Computed values

- a single Cu adatom at a close-packed step, with Si in every second site of its edge, of Cu(100): transition-state theory on RPBE with r2SCAN+rVV10's prefactor (remark: the same calculation in r2SCAN+rVV10 missed its lab check on barriers; the added element's arrangement is assumed) rate per path of hopping along the step's foot (25 °C) 1.8e+06 s⁻¹, rate per path of hopping along the step's foot (100 °C) 3.3e+07 s⁻¹, rate per path of hopping along the step's foot (250 °C) 9.1e+08 s⁻¹, rate per path of hopping along the step's foot (400 °C) 5.7e+09 s⁻¹